Pt₂AuZn₂ (space group P4/mbm, no. 127) / DFT-r2SCAN / electronic density of states at the Fermi level N(EF) 0.26 per eV per atom
Y₆ON₅ (space group C2/m, no. 12) / DFT-r2SCAN / elastic modulus c44 126 GPa / elastic modulus c55 125 GPa / elastic modulus c66 124 GPa / elastic modulus c15 -2.6 GPa / elastic modulus c25 3.1 GPa / elastic modulus c35 0.4 GPa
Fe₄ZnAl (space group Cmcm, no. 63) / DFT-r2SCAN / on-site magnetic moment m_Zn -0.07 μ_B / on-site magnetic moment m_Al -0.09 μ_B
La₇CoCl₁₂ (space group R3̄, no. 148) / r²SCAN+rVV10 shifted to the HSE06 gap / calculated absorption onset energy minus bandgap 0.04 eV / E_onset (direct absorption, α = 10/μm) 0.81 eV / α_dir(589 nm) 17 per μm / ideal solar cell efficiency for a 0.5 μm thick absorber with direct absorption only 18.0 %
Sr₂CaIn₂Bi₄ (space group C2/m, no. 12) / r²SCAN+rVV10 / electronic density of states at the Fermi level N(EF) 0.25 per eV per atom
Mn₂ScO₄ (space group Imma, no. 74) / DFT-HSE06 / calculated band gap 2.21 eV
AgMnOTe (space group P4/nmm) / DFT-r2SCAN / incompressibility 67 GPa
MnVO4 (space group C2/m) / r²SCAN+U / energy separation to the next valence band of the same spin 0.00 eV
MgRhSn3 (space group C2/m) / DFT-r2SCAN / average net Bader charge per Mg atom 1.54 e / average net Bader charge per Rh atom -1.49 e / average net Bader charge per Sn atom -0.02 e
BaCuTe₂Se₄ (space group I4̄2m, no. 121) / r²SCAN+rVV10 / nearest-neighbour bond length d(Cu–Se) 2.41 angstrom / nearest-neighbour bond length d(Te–Se) 2.78 angstrom / nearest-neighbour bond length d(Ba–Se) 3.40 angstrom
Sr₂In₂Ga (space group C2/m, no. 12) / DFT-r2SCAN / elastic modulus c11 66.0 GPa / elastic modulus c12 24.0 GPa / elastic modulus c13 14.7 GPa / elastic modulus c22 62.4 GPa / elastic modulus c23 29.5 GPa / elastic modulus c33 67.2 GPa
Tl2AuAsBr6 (space group P1) / r²SCAN+rVV10 / E(VB) − E(VB−1) 0.56 eV